| formula | space group | method | result |
|---|---|---|---|
| Cd2Zr3B4 | P-3m1, trigonal | r2SCAN meta-GGA | net magnetic moment 0.00 μB/atom |
| NpNa5O6 | C2/m, monoclinic | r2SCAN meta-GGA | bulk modulus 60 GPa |
| USr2Te3 | C2/m, monoclinic | DFT (PBE) | density 6.29 g/cm³; energy above competing phases 129 meV/atom; cohesive energy 4.01 eV/atom; states at Fermi level 0.74 per eV per atom |
| Bi2PtCs2 | Cmmm, orthorhombic | DFT (PBE) | calculated band gap 0.00 eV |